Simulation summary

compound	symmetry	case	theory	remark	result
initially bare TiN(111), ending in Ti, after replacing 1.1 N per nm² by 3 Cl each	-	0.93 nm² cell	rev-vdW-DF2//r2SCAN+rVV10	its electronic state is in doubt	WF 4.48 eV; work-function difference, modified minus unmodified surface -0.22 eV
isolated system of one neutral boron atom and one neutral neon atom	-	lowest electronic state found	scalar-relativistic r2SCAN	-	relative energy E$_{rel}$ of the second-lowest vs. the lowest electronic configuration found at 0.05 Å 0.38 eV; relative energy E$_{rel}$ of the second-lowest vs. the lowest electronic configuration found at 0.07 Å 0.54 eV; relative energy E$_{rel}$ of the second-lowest vs. the lowest electronic configuration found at 0.1 Å 0.48 eV; relative energy E$_{rel}$ of the second-lowest vs. the lowest electronic configuration found at 0.125 Å 0.05 eV; relative energy E$_{rel}$ of the second-lowest vs. the lowest electronic configuration found at 0.15 Å 0.29 eV; relative energy E$_{rel}$ of the second-lowest vs. the lowest electronic configuration found at 0.2 Å 0.73 eV
L21 Cu$_2$ScAl	-	(001) top surface, current along [110], single crystal with fully diffuse surfaces	r2SCAN + a Boltzmann size-effect model	not checked against measurements; its bulk resistivity comes from a calculation that missed its lab check	line resistivity at 295 K (5 nm CD, aspect ratio 1) 42.3 micro-ohm cm; line resistivity at 295 K (10 nm CD, aspect ratio 1) 27.2 micro-ohm cm; line resistivity at 295 K (20 nm CD, aspect ratio 1) 19.8 micro-ohm cm
c-Si (Fd-3m) at a substitutional Al doping level of 9.2×10²⁰ cm⁻³ (atomic fraction 1.85%)	-	periodic array of neutral dopants, at the undoped r2SCAN lattice, no spin-orbit coupling	LAK on r2SCAN geometries	the same calculation in HSE06 missed its lab check	computed energy gap change of the dopant-free host with an equal number of holes in a homogeneous neutralizing background 0.019 eV; conductivity effective mass of the undoped host with an equal hole concentration in jellium 0.389 m_e; unscreened plasma frequency ħω_p (undoped host, same hole density, compensating jellium) 1.80 eV
isolated system of one neutral barium atom and one neutral iridium atom	-	lowest electronic state found, relative to the separate atoms	scalar-relativistic r2SCAN	not checked against measurements; lacks spin-orbit coupling, which matters here	pair potential V(r) at r = 2 Å -2.785 eV; pair potential V(r) at r = 2.2 Å -3.878 eV
bare (111) face of copper	-	reaction Ru(EtCp)2 → C14H17Ru* + H* (by C-H scission; Ru(EtCp)2 = bis(ethylcyclopentadienyl)ruthenium) at a full inhibitor layer of 3-hexyne (bound by hexyne → C6H9* + ½ H2; 2.7 per nm²), 1.48 nm² cell	r2SCAN+rVV10	an unconfirmed saddle; the inhibitors move aside, over an unknown barrier	transition-state Bader charge of the reacting Cu atom 0.17 e; transition-state Bader charge of the reacting C atom -0.17 e; transition-state Bader charge of the reacting H atom -0.12 e
clean Ge(100)-p(2×2) with buckled dimers	-	reaction SiH4 → SiH3* + H*, 1.28 nm² cell	r2SCAN+rVV10	not checked against measurements	ΔE$_r$ for forming the adsorbed products from the non-interacting reactants -1.55 eV
amorphous SiO$_2$ with 4.1 OH per 100 Å² of surface	-	reaction O-H* + SiMe2Cl2 → O-SiMe2Cl* + HCl (SiMe2Cl2 = dichlorodimethylsilane), 1.45 nm² cell, gas at 10 Pa	transition-state theory on r2SCAN+rVV10	this method missed its lab check on sticking probabilities; one patch of a glass that a learned potential made; the adsorbed and transition states count from slightly different forms of the surface; the reference surface relaxed to a lower form; the slab has a lower form	log10 of the net rate per site in s⁻¹ at 150 °C, ignoring competing reactions -4.4; log10 of the net rate per site in s⁻¹ at 250 °C, ignoring competing reactions -3.7; log10 of the net rate per site in s⁻¹ at 350 °C, ignoring competing reactions -3.3; log10 of the net rate per site in s⁻¹ at 450 °C, ignoring competing reactions -2.9
In-Ga-Zn oxide (amorphous, 1:1:2 metal atomic ratio)	-	In atom (bonded to 6 O at 2.09 to 2.27 Å), defect-free, quenched sample 1	HSE06 on r2SCAN geometries	such values missed their lab check, which had only other elements; a learned potential made the glass	quadrupole coupling constant C_Q of ¹¹⁵In 221 MHz
near-interface N dangling bond back-bonded to two Si for Si$_3$N$_4$ on polar Al$_{0.25}$Ga$_{0.75}$N faces	-	3.3 Å into the amorphous Si3N4 from interface 1, the metal face, (0001), of Al0.25Ga0.75N against Si3N4, total charge 0, reaction: N-H + H′2 → N-H′ + HH′	r2SCAN+rVV10 + transition-state theory with a kT/h prefactor	one path at one site in one model; not checked against measurements	common logarithm of the forward rate coefficient in s⁻¹, with zero-point correction, at 125 °C -10.2; common logarithm of the forward rate coefficient in s⁻¹, with zero-point correction, at 400 °C -0.5; common logarithm of the zero-point-corrected back-reaction rate in s⁻¹ at 125 °C -10.2; common logarithm of the zero-point-corrected back-reaction rate in s⁻¹ at 400 °C -0.5
HF attack on the germanium model cluster GeH(OH)$_2$-GeH$_3$ with Ge–Ge bond rupture in aqueous solution	-	3 further explicit waters, etchant at 1 mol/L, associative path	PBE0-D3(BJ)/SMD//B3LYP-D4	this method missed its lab check; in ωB97M-V/SMD it lies below a neighboring minimum, so is no barrier from that side	free energy of TS1 with respect to the isolated reactants at 25 °C (Ge–F formation with 2 H transfers) 52.0 kJ mol⁻¹; TS3 free energy referenced to the free reactants (H transfer, 25 °C) 123.6 kJ mol⁻¹
(Zn, Hf)-codoped w-GaN with Zn on 8.33% and Hf on 8.33% of cation sites	-	stress-free, one quasi-random Ga40Zn4Hf4N48 cell	r2SCAN+rVV10	-	ECN(N) 4.0; average bond distance of N to its bonded neighbors 1.961 angstrom
gaseous SiFBr	-	name: bromofluorosilylene	binary-encounter-Bethe (BEB) theory on Hartree-Fock orbitals with an ωB97M-V threshold	not checked against measurements	Maxwellian-averaged ionization rate coefficient at an electron temperature of 2 eV 2.2e-16 m³/s; Maxwellian-averaged ionization rate coefficient at an electron temperature of 3 eV 1.9e-15 m³/s; Maxwellian-averaged ionization rate coefficient at an electron temperature of 5 eV 1.2e-14 m³/s; Maxwellian-averaged ionization rate coefficient at an electron temperature of 10 eV 5.8e-14 m³/s
bare NiAl(110)	-	reacted ZnMe2 (split into CH3Zn (on Al and Ni) and CH3 (on Al and Ni)), coverage 1.08 per nm²	r2SCAN on r2SCAN+rVV10 geometries	other products may be lower	work function with the adsorbate present 4.58 eV
an isolated pair of neutral B and Cr atoms	-	lowest electronic state found, relative to the separate atoms	scalar-relativistic CCSD(T)	not checked against measurements	pair potential V(r) at r = 0.35 Å 743.3 eV; pair potential V(r) at r = 0.4 Å 532.4 eV; pair potential V(r) at r = 0.45 Å 393.9 eV; pair potential V(r) at r = 0.5 Å 296.7 eV; pair potential V(r) at r = 0.6 Å 168.3 eV; pair potential V(r) at r = 0.7 Å 94.10 eV
diamond cubic silicon	Fd-3m	nearest-neighbor C$_\text{i}$–In$_\text{Si}$ pair, in its lowest form at each charge	DD-r2SCAN	-	minimum principal component of the elastic dipole tensor for q = 0 (positive = expansive) 0.0 eV; median of the three elastic dipole tensor eigenvalues for the defect with charge 0 (positive when the crystal tends to expand) 13.4 eV; elastic dipole tensor, max. principal value (q = 0, > 0 for expansion) 22.1 eV
AlMe2Cl adsorbed on bare β-Ga2O3(010)	-	coverage 0.73 per nm², intact	rev-vdW-DF2//r2SCAN+rVV10	not checked against measurements; counts from the monomer, though the vapour can be largely dimers; the surface is metastable, as it has a lower form; at best metastable, as a reacted form is lower in r2SCAN+rVV10	adsorption energy (negative if bound) -2.62 eV
isolated system of one neutral titanium atom and one neutral hafnium atom	-	lowest electronic state found	scalar-relativistic r2SCAN	-	E$_{HOMO}$ at R = 1.3 Å -3.42 eV; E$_{HOMO}$ at R = 1.4 Å -3.17 eV; E$_{HOMO}$ at R = 1.5 Å -2.80 eV; E$_{HOMO}$ at R = 1.6 Å -2.63 eV; E$_{HOMO}$ at R = 1.8 Å -3.22 eV; E$_{HOMO}$ at R = 2 Å -2.96 eV
otherwise H-covered 4H-SiC(0001) with bilayer steps	-	reaction PH2* → PH* + H* (decomposition of an adsorbed fragment; the group's H moves to a surface C atom that is two bonds from its site) at two neighbouring atoms of a step's edge (C-PH2 and bare C), 2.62 nm² cell	r2SCAN+rVV10	-	H-C bond length of the newly formed bond in the product 1.10 angstrom
gas-phase ion-pair formation e⁻ + MoMeCl2 → MoMeCl⁺ + Cl⁻ + e⁻	-	-	CCSD(T)//ωB97X-D3(BJ)	not checked against measurements	reaction threshold energy from thermochemistry at 0 K 8.63 eV
water-induced Ge–N bond breaking at an oxidized germanium nitride surface under aqueous conditions (cluster model: Ge(OH)$_3$-NH$_2$)	-	3 further explicit waters, in pure water, associative path	ωB97M-V/SMD//B3LYP-D4	this method missed its lab check	gas-phase electronic energy term in the Gibbs free energy barrier ΔG‡ at 25 °C -8.2 kJ mol⁻¹; continuum solvation contribution to the Gibbs energy of activation at 25 °C -0.1 kJ mol⁻¹; vibrational zero-point term in the activation Gibbs energy at T = 25 °C 6.0 kJ mol⁻¹; thermal correction to ΔH‡ at 25 °C (ZPE not included) -4.4 kJ mol⁻¹; −TΔS contribution to ΔG‡ at 25 °C 51.5 kJ mol⁻¹
SiGe (F-43m) with Ga on 3.7% of the Si sites (8.7×10²⁰ cm⁻³)	-	ordered alloy, periodic array of neutral dopants, at the undoped r2SCAN lattice, no spin-orbit coupling	LAK on r2SCAN geometries	the same calculation in HSE06 missed its lab check	optical effective mass of the valence-band holes 0.343 m_e; ħω_p 1.87 eV
aqueous equilibrium C4H15N3²⁺ ⇌ C4H14N3⁺ + H⁺	-	ligand, in any protonation state: diethylenetriamine	ωB97M-V/SMD//B3LYP-D4 with 12 explicit outer waters	the method's mean absolute error on like measurements is 1.1 log units	pKa (25 °C) 8.5; Δ$_r$G° at 25 °C 48.8 kJ mol⁻¹
bare Ru(0001)	-	reaction [C6H17N2Si]* + Ta(NMe2)5 → NMe2* + [C6H17N2Si]Ta(NMe2)4* (Ta(NMe2)5 = pentakis(dimethylamido)tantalum) at a full inhibitor layer of bis(dimethylamino)dimethylsilane (bound by SiMe2(NMe2)2 → SiC6H17N2* + ½ H2; 1.9 per nm²), less one molecule per cell,, 1.57 nm² cell, gas at 10 Pa	transition-state theory on optB88-vdW//r2SCAN+rVV10	not checked against measurements; a structure isn't fully relaxed; from a constrained structure, not a true saddle; the final products' energy is unknown; with estimated vibrations	log10 of the net rate per site in s⁻¹ at 150 °C, ignoring competing reactions -27.5; log10 of the net rate per site in s⁻¹ at 250 °C, ignoring competing reactions -23.3; log10 of the net rate per site in s⁻¹ at 350 °C, ignoring competing reactions -20.6